Calculated properties

[DFT (PBEsol)] AgZnSbO₄ (I4̄), on the lattice of AgZnPO4: mean density of states in a window of roughly ±0.2 eV centred on E_F = 0.241 states/eV per atom
[HSE06 hybrid DFT] NiAlGe (F4̄3m), at 12 GPa (remark: without LO-TO splitting): highest optical phonon frequency at Γ = 334 1/cm
[DFT (PBEsol)] CaHAs (Pnma): harmonic average of the effective mass of holes over crystal directions = 0.251 m_e, Voigt–Reuss–Hill shear modulus = 25.93 GPa, E_Hill = 64.64 GPa, Hill-averaged Poisson ratio = 0.247, aggregate compressional wave velocity V_P = 4.684 km s⁻¹
[r2SCAN meta-GGA] BaSn₂O₃ (C2/c): cell volume per atom = 20.9 Å³/atom
[r2SCAN meta-GGA] HfTaWMo (Cmm2), on the lattice of TiTaWMo: theoretical VBM–CBM gap = 0.00 eV
[r2SCAN+rVV10] HfSnSe₄ (P3̄m1), 1 + 1 superlattice: cell volume per atom = 25.8 Å³/atom
[r2SCAN meta-GGA] Ti₂Ru₃IrAl₂ (I4̄m2): mean density of states in a window of roughly ±0.2 eV centred on E_F = 0.492 states/eV per atom
[r2SCAN meta-GGA] LiInSSe (I2₁2₁2₁), +3% uniaxial strain along [100]: cell volume per atom = 24.7 Å³/atom